At the DFT (r2SCAN) level, Cs2KYF6 [Fm-3m] (remark: has imaginary modes; without LO-TO splitting) shows a highest optical phonon frequency at Γ of 488 cm⁻¹.